First-principles data

Crystal & Symmetry & System & Method & Lowest plasmon energy ħω_p (highest-conductivity or averaged polarization) [eV] \\
\hline
InTaS2 & P-6m2 & wavelength: 633, thickness: 10 & r2SCAN, for the best-conducting or the mean polarisation & 20.41 \\
Ti$_5$Ga$_2$C$_3$ & No. 166 & - & r2SCAN, for the best-conducting or the mean polarisation & 16.77 \\